Computed values

According to r2SCAN meta-GGA, FeNi2Pt4 [Immm] (remark: doubtful: it includes the strain energy of another functional's geometry) has an energy of mixing from FeNi6 and FePt6 in the Immm structure of -90.23 meV/atom.